When Ge substituting for B in a sheet of BSb (1 in 16) is calculated with HSE06, the total spin magnetic moment of the cell is 1 μ_B and the highest spin magnetic moment among all atomic sites is 0.132 μ_B.
We ran PBE on the Vac_{As}^{0} defect (site 2 of 2) in ordered Ba0.5Sr0.5In2As2 in P-3m1, No. 164 (30-site supercell) (remark: doubtful) and found that its total spin magnetic moment of the cell is 0.234 μ_B and its highest spin magnetic moment among all atomic sites is 0.015 μ_B.
We ran mBJ on a neutral Si vacancy in stishovite (SiO2) in P42/mnm (24-atom cell) and found that its total spin magnetic moment of the cell is 4 μ_B and its highest spin magnetic moment among all atomic sites is 0.546 μ_B.
When the Al_{Mn} defect in cubic CsMnF3 in Pm-3m, No. 221 (sublattice concentration 1/6) is calculated with PBEsol (remark: doubtful: the moment doesn't fit the electron count, so bands are partly filled on this k-mesh), the total spin magnetic moment of the cell is 4.414 μ_B and the highest spin magnetic moment among all atomic sites is 4.065 μ_B.
We ran PBEsol on a neutral Zn vacancy in MgCd2ZnS4 in P3m1 (32-atom cell) (remark: doubtful) and found that its total spin magnetic moment of the cell is 0.105 μ_B and its highest spin magnetic moment among all atomic sites is 0.016 μ_B.
When the Sb_{Cd} defect (site 6 of 6) in Cd3SSe2 in P3m1, No. 156 (sublattice concentration 1/18) is calculated with PBE (remark: doubtful: the moment doesn't fit the electron count, so bands are partly filled on this k-mesh), the total spin magnetic moment of the cell is 0.778 μ_B and the highest spin magnetic moment among all atomic sites is 0.167 μ_B.
When the Zr_{Ta} defect in ordered NaTa0.5Nb0.5O3 in R3, No. 146 (sublattice concentration 1/4) is calculated with PBEsol, the total spin magnetic moment of the cell is 0.999 μ_B and the highest spin magnetic moment among all atomic sites is 0.084 μ_B.
We ran r2SCAN on Mn substituting for Al (site 1 of 2) in InGa3Al2N6 in Cm (16.7% Mn) and found that its total spin magnetic moment of the cell is 4 μ_B and its highest spin magnetic moment among all atomic sites is 3.248 μ_B.
When the Cd_{In} defect in InAlO3 in R32, No. 155 (sublattice concentration 1/8) is calculated with PBE, the total spin magnetic moment of the cell is 0.999 μ_B and the highest spin magnetic moment among all atomic sites is 0.091 μ_B.
When Co substituting for Li in LiBaF3 in Pm-3m (1 in 8) is calculated with revPBE, the total spin magnetic moment of the cell is 2 μ_B and the highest spin magnetic moment among all atomic sites is 1.853 μ_B.
We ran AM05 on the Vac_{Ga}^{0} defect (site 2 of 3) in ordered Ga1.5Al0.5O3 in R3, No. 146 (40-site supercell) and found that its total spin magnetic moment of the cell is 3 μ_B and its highest spin magnetic moment among all atomic sites is 0.373 μ_B.
When the N_{O} defect (site 2 of 8) in ordered Cd0.5Zn0.5O in P3m1, No. 156 (doped with 12.5% nitrogen) is calculated with PBEsol (remark: doubtful), the total spin magnetic moment of the cell is 0.218 μ_B and the highest spin magnetic moment among all atomic sites is 0.051 μ_B.